Simulation summary

- Ag7CuO4 in R-3m: mBJ hole eff. mass (directional harmonic avg.) 0.676 m_0
- anatase (TiO2), (100) biaxial strain, ε∥ = -3%, ε⊥ = 0: DFT (r2SCAN) hole eff. mass (directional harmonic avg.) 1.422 m_0, strain energy per atom 30.84 meV atom⁻¹, avg. in-plane stress (+ = tension) -15.57 GPa [experiment: unstrained TiO2 (anatase, I41/amd): hole mass = 0.8 m_e (298 K)]
- ordered Ge0.0625Si0.9375 in Amm2: revTPSS hole eff. mass (directional harmonic avg.) 0.220 m_0
- Ti2Si3C5 in P3m1: DFT-PBE (remark: doubtful) hole eff. mass (directional harmonic avg.) 0.899 m_0
- Al3Ga2P3As2 in Imm2: DFT-PBE hole eff. mass (directional harmonic avg.) 0.241 m_0
- LuRbS2 in R-3m: revPBE+D3(BJ) hole eff. mass (directional harmonic avg.) 0.513 m_0
- Sn3Ge2SiN8 in Pm, -0.75% uniaxial strain along [100]: DFT-PBE (remark: doubtful) hole eff. mass (directional harmonic avg.) 1.673 m_0
- ScAgKCsCl6 in P4/nmm: DFT-PBEsol hole eff. mass (directional harmonic avg.) 0.837 m_0
- CuNa2F4 in P21/c, (100) biaxial strain, ε∥ = +1.5%, ε⊥ = 0: DFT-PBEsol (remark: doubtful) hole eff. mass (directional harmonic avg.) 7.672 m_0
- ZnHgMg2O4 in Amm2: DFT-PBEsol (remark: doubtful) hole eff. mass (directional harmonic avg.) 0.840 m_0
- LuLa3O6 in Cm: DFT-PBE (remark: doubtful) hole eff. mass (directional harmonic avg.) 3.284 m_0
- PtRb2I6 in Fm-3m: DFT (r2SCAN) (remark: doubtful) hole eff. mass (directional harmonic avg.) 0.844 m_0
- GeBi2Te4, nanosheet: DFT-PBE hole eff. mass (directional harmonic avg.) 0.541 m_0
- ZnCd3Te2Se2 in Pm: DFT-PBEsol hole eff. mass (directional harmonic avg.) 0.155 m_0
- ZnY2O4 in R3m, (11-20) in-plane biaxial strain of -4.5%: DFT-PBE (remark: doubtful) hole eff. mass (directional harmonic avg.) 2.086 m_0
- NaSbF4 in R-3m: r²SCAN+D3(BJ) (remark: doubtful) hole eff. mass (directional harmonic avg.) 2.779 m_0
- ordered AlP0.75As0.25 in P-4m2, (001) biaxial strain, ε∥ = +2.25%, ε⊥ = 0: mBJ hole eff. mass (directional harmonic avg.) 0.462 m_0
- MgPbSeTe in R3m: DFT (LDA) hole eff. mass (directional harmonic avg.) 0.362 m_0, Hill-averaged shear modulus GH 9.73 GPa, VRH Young's modulus 26.95 GPa, elastic stiffness constant C11 50.34 GPa, elastic stiffness constant C12 31.87 GPa
- TaAlO4 in I41md, (001) in-plane biaxial strain of -1.5%: DFT-PBE hole eff. mass (directional harmonic avg.) 1.709 m_0, strain energy per atom 6.090 meV atom⁻¹, avg. in-plane stress (+ = tension) -6.007 GPa
- ordered Ge0.25Si0.75O2 in C2, (001) in-plane biaxial strain of -2%: DFT-PBEsol hole eff. mass (directional harmonic avg.) 2.386 m_0, strain energy per atom 2.329 meV atom⁻¹, avg. in-plane stress (+ = tension) -1.095 GPa
- Mo2W2SSe7 in Pm, (001) in-plane biaxial strain of +1.5%: PBE+D3(BJ) hole eff. mass (directional harmonic avg.) 0.784 m_0, strain energy per atom 5.862 meV atom⁻¹, avg. in-plane stress (+ = tension) 3.326 GPa
- Sn3PtS7Se in R3m, +1% uniaxial strain along [0001], other dimensions held: PW91 hole eff. mass (directional harmonic avg.) 0.965 m_0
- ordered In0.2Al0.8P in R3m, under uniaxial strain of -0.5% in the [0001] direction: DFT-PBE hole eff. mass (directional harmonic avg.) 0.391 m_0
- 6H-SiC, (11-20) biaxial strain, ε∥ = +2.4%, ε⊥ = 0: r²SCAN+D4 hole eff. mass (directional harmonic avg.) 0.610 m_0 [experiment: SiC (6H, P63mc): hole mass = 1 m_e (p-type, Hall measurements)]